Calculated properties

short-circuited TiN(111)/Pca2_1-Hf₀.₅Zr₀.₅O₂(001)/TiN(111) heterostructure with each electrode terminated by its Ti plane, 8 cation planes thick, ordered alloy, rock-salt TiN strained to fit the film, abrupt single-domain model, polarization counted from cubic fluorite, polarized from bottom to top, with one O moved from the film's outermost layer into the electrode at the top interface, one per 79 Å², neutral cell, planes counted from the interface that the polarization points away from | r²SCAN+rVV10 (remark: not checked against measurements; an electrode reconstructed; the defect may be spread over several sites; the film became distorted at an interface) | band shift due to the defect at cation plane 1, relative to EF: 0.01 eV | band shift due to the defect at cation plane 2, relative to EF: 0.04 eV | band shift due to the defect at cation plane 3, relative to EF: 0.09 eV | band shift due to the defect at cation plane 4, relative to EF: 0.13 eV | band shift due to the defect at cation plane 5, relative to EF: 0.17 eV | band shift due to the defect at cation plane 6, relative to EF: 0.20 eV